Computed values

crystal	symmetry	case	method	E$_{form}$ [eV]
trigonal Ta$_4$Nb$_2$C$_3$	P31m	neutral interstitial N, pure-element reservoirs, 27-atom supercell	r2SCAN	-1.76